Simulation summary

crystal & space group & theory & result \\
\hline
intermetallic CaPd2Au & P4/mmm, #123 & r2SCAN & DOS(E_F) (with SOC) 0.30 per eV per atom \\
intermetallic Ta4FeZn & P4/mcc, #124 & r2SCAN & DOS(E_F) (with SOC) 0.81 per eV per atom; binding energy per atom relative to free atoms (SOC included) 6.05 eV/atom \\
Co2NiPtN & P4/mmm & r2SCAN & DOS(E_F) (with SOC) 0.87 per eV per atom; binding energy per atom relative to free atoms (SOC included) 4.76 eV/atom \\
NiTh6Cl15 (nickel thorium chloride) & Im-3m, #229 & r²SCAN+rVV10 & DOS(E_F) (with SOC) 0.22 per eV per atom \\
Ti4InBi & Cmmm & r2SCAN & DOS(E_F) (with SOC) 0.77 per eV per atom \\
K2FeTeO6 & R-3m & r²SCAN+U & DOS(E_F) (with SOC) 0.42 per eV per atom \\
Sc3AuN (scandium gold nitride) & R-3c, #167 & r2SCAN & DOS(E_F) (with SOC) 0.78 per eV per atom \\
intermetallic YSn3 & Cmcm, #63 & r2SCAN & DOS(E_F) (with SOC) 0.33 per eV per atom \\
HfNbB4 (hafnium niobium boride) & P6/mmm, #191 & r2SCAN & DOS(E_F) (with SOC) 0.22 per eV per atom; binding energy per atom relative to free atoms (SOC included) 7.10 eV/atom \\
intermetallic Ti2Cu2AuZn2 & R-3m, #166 & r2SCAN & DOS(E_F) (with SOC) 0.33 per eV per atom \\
intermetallic Ba3Pd3Sn2 & Pnma, #62 & r2SCAN & DOS(E_F) (with SOC) 0.47 per eV per atom \\
AgBi2SnSe5 & Cmc21 & r²SCAN+rVV10 & DOS(E_F) (with SOC) 0.30 per eV per atom \\